Mg3Os2O8 [C2/m] by r2SCAN => G-modulus 56 GPa, E 149 GPa
HfZr3Pd2 [Fmm2] by r2SCAN => G-modulus 29 GPa, E 81 GPa
Fe2NiRhSbAs7 [P1] by r2SCAN => G-modulus 86 GPa, E 209 GPa
IrCuAl2 [Fm-3m] by r²SCAN+rVV10 => G-modulus 60 GPa, E 163 GPa
BaSc6Te8 [P2/m] by PBEsol => G-modulus 23 GPa, E 59 GPa
MnFe2Sb2(PO4)6 [R-3] by r²SCAN+U => G-modulus 49 GPa, E 119 GPa
Cu4Si [Cmcm] by r2SCAN => G-modulus 51 GPa, E 139 GPa
Mg2Be6PoTe7 [P-4m2] by r²SCAN+rVV10 => G-modulus 25 GPa, E 65 GPa
Ti8Mn2Fe3Ir3Pb2 [I4/mmm] by r2SCAN => G-modulus 41 GPa, E 110 GPa
Pd15B2 [P3] by r2SCAN => G-modulus 49 GPa, E 134 GPa
Na7Pr16MnRu7SiO48 [P-1] by r²SCAN+U => G-modulus 63 GPa, E 162 GPa
AgGaO2 [P-4m2] by r2SCAN => G-modulus 29 GPa, E 81 GPa
La6SnTe7 [P-1] by r²SCAN+rVV10 => G-modulus 18 GPa, E 47 GPa
Zn7OsW8O32 [P2] by r²SCAN+U => G-modulus 60 GPa, E 160 GPa
In4GeS4 [Pa-3] by r2SCAN => G-modulus 19 GPa, E 49 GPa
NbW3 [Cmcm] by r2SCAN => G-modulus 126 GPa, E 330 GPa
Li3W2N5 [Cmc21] by r²SCAN+rVV10 => G-modulus 39 GPa, E 100 GPa
Cm3TaO7 [Pnma] by r2SCAN => G-modulus 72 GPa, E 181 GPa
Ba3ZnO4 [R-3c] by r2SCAN => G-modulus 34 GPa, E 89 GPa
AuTaO3 [C2/m] by r2SCAN => G-modulus 31 GPa, E 82 GPa
TiW2Ga2B4 [Immm] by r2SCAN => G-modulus 175 GPa, E 427 GPa
Rb3AgMg4(PO4)4·4H2O [P1] by r2SCAN => G-modulus 27 GPa, E 69 GPa
Sr5Pt2Zn5 [C2/m] by r2SCAN => G-modulus 17 GPa, E 44 GPa
elpasolite Cs2NaScBr6 [Fm-3m] by r²SCAN+rVV10 => G-modulus 13 GPa, E 33 GPa